First-principles data

Crystal & Theory & Remark & Electron Schottky barrier [eV] & Hole Schottky barrier [eV] \\
\hline
TiAl on GaAs(001) & r2SCAN with HSE06 band edges & this method failed a lab check: a barrier's change between two contacts on one III–V crystal; this method failed a lab check: a barrier's change between two nitrides or other such compounds on Si or Ge & 0.295 & 0.930 \\